{"compound": "Ca2YCu3O6", "space_group": "C2/m, no. 12", "method": "DFT-r2SCAN", "least plasma energy over polarisations [eV]": 0.37, "ratio of the second-greatest to the greatest of the three principal plasma energies": 0.98, "share of sunlight that a flat surface absorbs [%]": 56, "transmittance of daylight through a film 10 nm thick [%]": 87, "plasmonic quality −ε1/ε2 at 633 nm": 0.00, "reflectance at 633 nm [%]": 20}
{"compound": "Ba2SnSbO6", "space_group": "P4/mmm", "method": "r²SCAN+rVV10", "least plasma energy over polarisations [eV]": 0.27, "ratio of the second-greatest to the greatest of the three principal plasma energies": 1, "share of sunlight that a flat surface absorbs [%]": 61, "transmittance of daylight through a film 10 nm thick [%]": 66, "plasmonic quality −ε1/ε2 at 633 nm": 0.00, "reflectance at 633 nm [%]": 11}
{"compound": "Cs2Au6Br", "space_group": "P-3, no. 147", "system": "wavelength: 633, thickness: 10", "method": "DFT-r2SCAN", "least plasma energy over polarisations [eV]": 0.32, "ratio of the second-greatest to the greatest of the three principal plasma energies": 1, "width of the clear window above the lowest plasmon [eV]": 0.00, "reflectance at 633 nm [%]": 47, "plasmonic quality −ε1/ε2 at 633 nm": 0.18, "lightness L*": 71}
{"compound": "Sc5Se4S2", "space_group": "C2/m, no. 12", "method": "DFT-r2SCAN", "least plasma energy over polarisations [eV]": 3.36, "ratio of the second-greatest to the greatest of the three principal plasma energies": 0.77, "share of sunlight that a flat surface absorbs [%]": 59, "transmittance of daylight through a film 10 nm thick [%]": 84, "plasmonic quality −ε1/ε2 at 633 nm": 0.00, "reflectance at 633 nm [%]": 13}
{"compound": "Li2Ti3N4", "space_group": "R-3m, no. 166", "method": "DFT-r2SCAN", "least plasma energy over polarisations [eV]": 1.10, "ratio of the second-greatest to the greatest of the three principal plasma energies": 1, "share of sunlight that a flat surface absorbs [%]": 48, "transmittance of daylight through a film 10 nm thick [%]": 75, "plasmonic quality −ε1/ε2 at 633 nm": 0.00, "reflectance at 633 nm [%]": 23}
{"compound": "Y2H3F", "space_group": "Pn-3m, no. 224", "method": "DFT-r2SCAN", "least plasma energy over polarisations [eV]": 3.75, "ratio of the second-greatest to the greatest of the three principal plasma energies": 1, "share of sunlight that a flat surface absorbs [%]": 57, "transmittance of daylight through a film 10 nm thick [%]": 49, "plasmonic quality −ε1/ε2 at 633 nm": 0.00, "reflectance at 633 nm [%]": 25}
{"compound": "MgTi2O4", "space_group": "R3m, no. 160", "system": "wavelength: 555, thickness: 200", "method": "DFT-r2SCAN", "least plasma energy over polarisations [eV]": 0.19, "ratio of the second-greatest to the greatest of the three principal plasma energies": 1, "width of the clear window above the lowest plasmon [eV]": 2.99, "reflectance at 555 nm [%]": 18, "plasmonic quality −ε1/ε2 at 555 nm": 0.00, "lightness L*": 46}
{"compound": "Y8ZnHf7N16", "space_group": "R-3m", "method": "DFT-r2SCAN", "least plasma energy over polarisations [eV]": 4.50, "ratio of the second-greatest to the greatest of the three principal plasma energies": 1, "share of sunlight that a flat surface absorbs [%]": 39, "transmittance of daylight through a film 10 nm thick [%]": 91, "plasmonic quality −ε1/ε2 at 633 nm": 1.91, "reflectance at 633 nm [%]": 65}
{"compound": "La4Ir6O19", "space_group": "I23, no. 197", "system": "wavelength: 633, thickness: 10", "method": "DFT-r2SCAN", "least plasma energy over polarisations [eV]": 0.24, "ratio of the second-greatest to the greatest of the three principal plasma energies": 0.37, "plasmonic quality −ε1/ε2 at 633 nm": 0.00, "mean ε2 of the transitions between bands from 800 to 2500 nm": 7.8}
{"compound": "BiSb4S8", "space_group": "F-43m, no. 216", "method": "r²SCAN+rVV10", "least plasma energy over polarisations [eV]": 1.08, "ratio of the second-greatest to the greatest of the three principal plasma energies": 1, "share of sunlight that a flat surface absorbs [%]": 67, "transmittance of daylight through a film 200 nm thick [%]": 1, "plasmonic quality −ε1/ε2 at 555 nm": 0.00, "reflectance at 555 nm [%]": 40}
{"compound": "CuMg2Se6", "space_group": "P21/c, no. 14", "method": "r²SCAN+rVV10", "least plasma energy over polarisations [eV]": 1.70, "ratio of the second-greatest to the greatest of the three principal plasma energies": 0.85, "share of sunlight that a flat surface absorbs [%]": 73, "transmittance of daylight through a film 200 nm thick [%]": 2, "plasmonic quality −ε1/ε2 at 555 nm": 0.00, "reflectance at 555 nm [%]": 29}
{"compound": "Bi2Hg4TaO3F7", "space_group": "Pc, no. 7", "system": "wavelength: 633, thickness: 10", "method": "r²SCAN+rVV10", "least plasma energy over polarisations [eV]": 0.02, "ratio of the second-greatest to the greatest of the three principal plasma energies": 0.58, "width of the clear window above the lowest plasmon [eV]": 1.88, "reflectance at 633 nm [%]": 46, "plasmonic quality −ε1/ε2 at 633 nm": 0.00, "lightness L*": 71}
{"compound": "CaNd5P2S4", "space_group": "C2/m, no. 12", "method": "DFT-r2SCAN", "least plasma energy over polarisations [eV]": 4.25, "ratio of the second-greatest to the greatest of the three principal plasma energies": 0.88, "share of sunlight that a flat surface absorbs [%]": 50, "transmittance of daylight through a film 10 nm thick [%]": 85, "plasmonic quality −ε1/ε2 at 633 nm": 0.00, "reflectance at 633 nm [%]": 4}
{"compound": "Sr3Ca2ZrIr", "space_group": "P4/nmm", "system": "wavelength: 633, thickness: 10", "method": "DFT-PBEsol", "least plasma energy over polarisations [eV]": 1.33, "ratio of the second-greatest to the greatest of the three principal plasma energies": 1, "reflectance at 633 nm [%]": 59, "plasmonic quality −ε1/ε2 at 633 nm": 0.73, "lightness L*": 78, "redness a*": 0.00}
{"compound": "Cs5RbO", "space_group": "Immm, no. 71", "method": "DFT-r2SCAN", "least plasma energy over polarisations [eV]": 1.33, "ratio of the second-greatest to the greatest of the three principal plasma energies": 0.97, "share of sunlight that a flat surface absorbs [%]": 60, "transmittance of daylight through a film 10 nm thick [%]": 91, "plasmonic quality −ε1/ε2 at 633 nm": 0.71, "reflectance at 633 nm [%]": 38}
{"compound": "Cu8AlGe", "space_group": "P21, no. 4", "system": "wavelength: 633, thickness: 10", "method": "DFT-r2SCAN", "least plasma energy over polarisations [eV]": 3.80, "ratio of the second-greatest to the greatest of the three principal plasma energies": 0.94, "reflectance at 633 nm [%]": 67, "plasmonic quality −ε1/ε2 at 633 nm": 0.42, "lightness L*": 86, "redness a*": -1}
{"compound": "Zn3In20SnO32", "space_group": "P-43m, no. 215", "method": "r²SCAN+rVV10", "least plasma energy over polarisations [eV]": 1.90, "ratio of the second-greatest to the greatest of the three principal plasma energies": 1, "share of sunlight that a flat surface absorbs [%]": 76, "transmittance of daylight through a film 200 nm thick [%]": 20, "plasmonic quality −ε1/ε2 at 555 nm": 0.00, "reflectance at 555 nm [%]": 6}
{"compound": "Cu3AlS4", "space_group": "I-42m", "method": "DFT-r2SCAN", "least plasma energy over polarisations [eV]": 3.20, "ratio of the second-greatest to the greatest of the three principal plasma energies": 1, "share of sunlight that a flat surface absorbs [%]": 52, "transmittance of daylight through a film 200 nm thick [%]": 17, "plasmonic quality −ε1/ε2 at 555 nm": 0.00, "reflectance at 555 nm [%]": 5}
{"compound": "Sr2LaO3", "space_group": "Immm", "method": "DFT-r2SCAN", "least plasma energy over polarisations [eV]": 4.16, "ratio of the second-greatest to the greatest of the three principal plasma energies": 0.98, "share of sunlight that a flat surface absorbs [%]": 44, "transmittance of daylight through a film 200 nm thick [%]": 11, "plasmonic quality −ε1/ε2 at 555 nm": 0.00, "reflectance at 555 nm [%]": 8}
{"compound": "Y2MnTe7", "space_group": "Cmcm, no. 63", "system": "wavelength: 633, thickness: 10", "method": "r²SCAN+rVV10", "least plasma energy over polarisations [eV]": 0.03, "ratio of the second-greatest to the greatest of the three principal plasma energies": 1, "width of the clear window above the lowest plasmon [eV]": 0.00, "reflectance at 633 nm [%]": 57, "plasmonic quality −ε1/ε2 at 633 nm": 0.03, "lightness L*": 63}
{"compound": "Sr3FeVReO9", "space_group": "P4mm, no. 99", "system": "wavelength: 555, thickness: 200", "method": "DFT-r2SCAN", "least plasma energy over polarisations [eV]": 0.07, "ratio of the second-greatest to the greatest of the three principal plasma energies": 1, "width of the clear window above the lowest plasmon [eV]": 0.01, "reflectance at 555 nm [%]": 10, "plasmonic quality −ε1/ε2 at 555 nm": 0.00, "lightness L*": 40}
{"compound": "Cs9Pt3In5", "space_group": "P-6m2, no. 187", "system": "wavelength: 633, thickness: 10", "method": "DFT-r2SCAN", "least plasma energy over polarisations [eV]": 0.87, "ratio of the second-greatest to the greatest of the three principal plasma energies": 1, "width of the clear window above the lowest plasmon [eV]": 0.00, "reflectance at 633 nm [%]": 35, "plasmonic quality −ε1/ε2 at 633 nm": 0.14, "lightness L*": 63}
{"compound": "Ca7ZrIrZn", "space_group": "Cmcm", "system": "wavelength: 633, thickness: 10", "method": "DFT-r2SCAN", "least plasma energy over polarisations [eV]": 1.22, "ratio of the second-greatest to the greatest of the three principal plasma energies": 0.84, "reflectance at 633 nm [%]": 63, "plasmonic quality −ε1/ε2 at 633 nm": 0.96, "lightness L*": 81, "redness a*": -3}
{"compound": "TiTa3N4", "space_group": "Pm-3m, no. 221", "method": "DFT-r2SCAN", "least plasma energy over polarisations [eV]": 10.35, "ratio of the second-greatest to the greatest of the three principal plasma energies": 1, "share of sunlight that a flat surface absorbs [%]": 9, "transmittance of daylight through a film 200 nm thick [%]": 0.00, "plasmonic quality −ε1/ε2 at 555 nm": 4.39, "reflectance at 555 nm [%]": 91}
{"compound": "TaIr", "space_group": "P4/mmm", "system": "wavelength: 1000, thickness: 10", "method": "DFT-PBEsol", "least plasma energy over polarisations [eV]": 7.62, "ratio of the second-greatest to the greatest of the three principal plasma energies": 1, "reflectance at 1000 nm [%]": 84, "plasmonic quality −ε1/ε2 at 1000 nm": 2.20, "lightness L*": 78, "redness a*": -2}
{"compound": "Li3Y13O10N6", "space_group": "R-3m, no. 166", "method": "DFT-r2SCAN", "least plasma energy over polarisations [eV]": 0.02, "ratio of the second-greatest to the greatest of the three principal plasma energies": 1, "share of sunlight that a flat surface absorbs [%]": 45, "transmittance of daylight through a film 10 nm thick [%]": 97, "plasmonic quality −ε1/ε2 at 633 nm": 2.43, "reflectance at 633 nm [%]": 44}
{"compound": "WO2F", "space_group": "P3121, no. 152", "method": "DFT-r2SCAN", "least plasma energy over polarisations [eV]": 3.79, "ratio of the second-greatest to the greatest of the three principal plasma energies": 1, "share of sunlight that a flat surface absorbs [%]": 34, "transmittance of daylight through a film 200 nm thick [%]": 1, "plasmonic quality −ε1/ε2 at 555 nm": 1.59, "reflectance at 555 nm [%]": 59}
{"compound": "Li8Cu3ZnGe4", "space_group": "P-43m", "method": "r²SCAN+rVV10", "least plasma energy over polarisations [eV]": 5.92, "ratio of the second-greatest to the greatest of the three principal plasma energies": 1, "share of sunlight that a flat surface absorbs [%]": 34, "transmittance of daylight through a film 10 nm thick [%]": 87, "plasmonic quality −ε1/ε2 at 633 nm": 2.39, "reflectance at 633 nm [%]": 71}
{"compound": "Ba4Rh6O19", "space_group": "I23, no. 197", "system": "wavelength: 633, thickness: 10", "method": "DFT-r2SCAN", "least plasma energy over polarisations [eV]": 0.80, "ratio of the second-greatest to the greatest of the three principal plasma energies": 1, "reflectance at 633 nm [%]": 18, "plasmonic quality −ε1/ε2 at 633 nm": 0.00, "lightness L*": 50, "redness a*": 1}
{"compound": "WRe8C", "space_group": "Pmn21, no. 31", "system": "wavelength: 633, thickness: 10", "method": "DFT-r2SCAN", "least plasma energy over polarisations [eV]": 3.02, "ratio of the second-greatest to the greatest of the three principal plasma energies": 0.97, "reflectance at 633 nm [%]": 53, "plasmonic quality −ε1/ε2 at 633 nm": 0.00, "lightness L*": 78, "redness a*": 0.00}
{"compound": "LiIn3Ta2O6", "space_group": "P63/mcm, no. 193", "method": "r²SCAN+rVV10", "least plasma energy over polarisations [eV]": 0.98, "ratio of the second-greatest to the greatest of the three principal plasma energies": 1, "share of sunlight that a flat surface absorbs [%]": 34, "transmittance of daylight through a film 10 nm thick [%]": 75, "plasmonic quality −ε1/ε2 at 633 nm": 3.77, "reflectance at 633 nm [%]": 66}
{"compound": "RbBa3Ca12Nb16O48", "space_group": "Pm, no. 6", "method": "DFT-r2SCAN", "least plasma energy over polarisations [eV]": 3.58, "ratio of the second-greatest to the greatest of the three principal plasma energies": 0.93, "share of sunlight that a flat surface absorbs [%]": 46, "transmittance of daylight through a film 10 nm thick [%]": 96, "plasmonic quality −ε1/ε2 at 633 nm": 1.00, "reflectance at 633 nm [%]": 44}